First-principles data

Within RPBE//rev-vdW-DF2, *SiH3CH3 → *CH3 + *SiH3 on the Si-terminated (112) facet of tetragonal-phase MoSi2 (remark: the surface itself rearranges; the reactant is unbound in this method, so this means little) is found to have a transition-state energy relative to the adsorbed reactant of 1.48 eV. the dissociation step *Ru(CO)2 → *Ru(CO) + *CO on the (0001) facet of Ru was studied in RPBE//rev-vdW-DF2, where its transition-state energy relative to the adsorbed reactant equals 0.13 eV. the elementary step SiBrI* + * → SiBr* + I* on tetragonal WSi2(112) with Si termination was studied in optB88-vdW//rev-vdW-DF2 (remark: the same calculation in rev-vdW-DF2 missed its lab check; the saddle is mainly another motion than the bond's breaking), where its transition-state energy relative to the adsorbed reactant equals 0.08 eV. the reaction CH3OH* → CH3* + OH* on Rh(111) was studied in optB88-vdW//rev-vdW-DF2 (remark: the same calculation in rev-vdW-DF2 missed its lab check), where its transition-state energy relative to the adsorbed reactant equals 1.83 eV and its saddle-point energy with respect to the gaseous reactant equals 1.13 eV. Within optB88-vdW//rev-vdW-DF2, dissociation of adsorbed CH3NCH2 into adsorbed CH2NCH2 and an adsorbed H atom on Ni-terminated δ-Ni2Si(100) (axes b < a < c) (remark: the same calculation in rev-vdW-DF2 missed its lab check) is found to have a transition-state energy relative to the adsorbed reactant of 0.79 eV and a saddle-point energy with respect to the gaseous reactant of -0.73 eV. the elementary step SiClCH3* → SiCH3* + Cl* at the Ni/Si-terminated (111) surface of NiSi was studied in r²SCAN+rVV10//rev-vdW-DF2 (remark: the same calculation in rev-vdW-DF2 missed its lab check), where its transition-state energy relative to the adsorbed reactant equals 0.21 eV. the reaction SiI3* → SiI2* + I* on Sc/Si-terminated ScSi(010) (axes c < a < b) was studied in optB88-vdW//rev-vdW-DF2 (remark: the same calculation in rev-vdW-DF2 missed its lab check; the program warned about an electronic state; the saddle is mainly another motion than the bond's breaking; a reactant or product has no intact minimum; further bonds break past the saddle), where its transition-state energy relative to the adsorbed reactant equals 0.17 eV. Within rev-vdW-DF2, NH3(ads) → NH2(ads) + H(ads) on Mo(110) at a Br precoverage of 6.2 nm⁻² (supercell area of 1.12 nm²) (remark: this method missed its lab check on clean surfaces' barriers) is found to have a transition-state energy relative to the adsorbed reactant of 1.01 eV, a reverse activation barrier from the separately adsorbed products of 1.61 eV and a change in transition-state energy from the clean surface, with both energies relative to the gas of 0.24 eV. Within RPBE//rev-vdW-DF2, CFO* → CO* + F* on Ir(211) (remark: the saddle is mainly another motion than the bond's breaking) is found to have a transition-state energy relative to the adsorbed reactant of 0.43 eV. Within rev-vdW-DF2, loss of one H atom from adsorbed Ta(C2H5)F4 to the surface, forming Ta(C2H4)F4* and H*, on Al-terminated Al3Ta(110) (remark: this method missed its lab check; the barrier may be too low, as DFT didn't follow the whole path) is found to have a transition-state energy relative to the adsorbed reactant of 0.76 eV. Within optB88-vdW//rev-vdW-DF2, the reaction Co(CH3C(O)CHC(CH2)O)(acac)2* → Co(acac)2* + CH3C(O)CHC(CH2)O* on Co/Si-terminated CoSi(100) (acac: acetylacetonate) (remark: the same calculation in rev-vdW-DF2 missed its lab check; the barrier may be too low, as DFT didn't follow the whole path; the barrier may be far too high, as the path may not begin at the reactant's lowest pose) is found to have a transition-state energy relative to the adsorbed reactant of 0.83 eV. Within RPBE//rev-vdW-DF2, the reaction Ti(N(CH3)2)(NH)* → Ti(N(CH3)2)* + NH* on N/Ti-terminated TiN(100) (remark: the saddle has no imaginary mode on a rigid slab) is found to have a transition-state energy relative to the adsorbed reactant of 2.50 eV. SiH3OCH3* → CH3O* + SiH3* on Si-terminated TaSi2(10-12) was studied in rev-vdW-DF2 (remark: this method missed its lab check), where its transition-state energy relative to the adsorbed reactant equals 0.16 eV and its saddle-point energy with respect to the gaseous reactant equals -1.03 eV. Within RPBE//rev-vdW-DF2, the conversion of Ta(NH3)F3* to Ta(NH2)(HF)F2* on N-terminated ε-TaN(10-11) (remark: the saddle has no imaginary mode on a rigid slab; a lower path, on which other bonds change too, may exist) is found to have a transition-state energy relative to the adsorbed reactant of 2.01 eV. the reaction CH* → C* + H* on Al/Sc-terminated Al3Sc(111) precovered with 14.6 N per nm² (supercell area of 1.16 nm²) was studied in RPBE//rev-vdW-DF2 (remark: the surface itself rearranges; the layer rearranges into a lower form than its reference; the layer has a lower arrangement that the search missed; the barrier may be too high, as the path starts above the reactants' lowest state; counts from the reactant's rearranged layer; may include a further rebuilding of the surface), where its transition-state energy relative to the adsorbed reactant equals 2.15 eV. loss of one H atom from adsorbed CH3NCH2 to the surface, forming CH2NCH2* and H*, on Si-terminated NiSi2(111) was studied in r²SCAN+rVV10//rev-vdW-DF2 (remark: the same calculation in rev-vdW-DF2 missed its lab check), where its transition-state energy relative to the adsorbed reactant equals 0.78 eV and its saddle-point energy with respect to the gaseous reactant equals -0.71 eV. the reaction RuCp2* → Ru(Cp)* + (Cp)* on Al-terminated RuAl(100) was studied in RPBE//rev-vdW-DF2 (remark: the saddle is mainly another motion than the bond's breaking; the reactant is unbound in this method, so this means little), where its transition-state energy relative to the adsorbed reactant equals 2.08 eV. Within r²SCAN+rVV10//rev-vdW-DF2, CH3C(ads) → CH3(ads) + C(ads) on θ-CuAl2(001) with Al termination (remark: the same calculation in rev-vdW-DF2 missed its lab check) is found to have a transition-state energy relative to the adsorbed reactant of 2.06 eV. the elementary step AlH2* → AlH* + H* at the Al/Co-terminated (110) surface of CoAl was studied in RPBE//rev-vdW-DF2, where its transition-state energy relative to the adsorbed reactant equals 0.04 eV. loss of one Cl atom from adsorbed SiH2Cl2 to the surface, forming SiH2Cl* and Cl*, on Si-terminated NbSi2(10-12) was studied in r²SCAN+rVV10//rev-vdW-DF2 (remark: the same calculation in rev-vdW-DF2 missed its lab check), where its transition-state energy relative to the adsorbed reactant equals 0.19 eV and its saddle-point energy with respect to the gaseous reactant equals -0.74 eV. the HCl* ⟶ Cl* + H* dissociation on the Si-terminated (111) facet of TiSi2 (C54 phase) was studied in r²SCAN+rVV10//rev-vdW-DF2 (remark: the same calculation in rev-vdW-DF2 missed its lab check), where its transition-state energy relative to the adsorbed reactant equals 0.08 eV and its saddle-point energy with respect to the gaseous reactant equals -0.15 eV. the surface reaction SiCl2F2* → SiClF2* + Cl* on the Si-terminated IrSi(011) surface (axes b < a < c) was studied in RPBE//rev-vdW-DF2 (remark: the reactant is unbound in this method, so this means little), where its transition-state energy relative to the adsorbed reactant equals 0.98 eV. Within rev-vdW-DF2, H–N bond cleavage in adsorbed NH, leaving H* and N*, on IrAl(110) with mixed Al/Ir termination (remark: this method missed its lab check) is found to have a transition-state energy relative to the adsorbed reactant of 1.52 eV. Within rev-vdW-DF2, scission of surface-bound CH3CCH into surface-bound CH3C and CH on the Al/Rh termination of RhAl(110) (remark: this method missed its lab check) is found to have a transition-state energy relative to the adsorbed reactant of 1.93 eV and a saddle-point energy with respect to the gaseous reactant of -0.38 eV. Within RPBE//rev-vdW-DF2, CFO* → CF* + O* on Cu(111) is found to have a transition-state energy relative to the adsorbed reactant of 2.41 eV.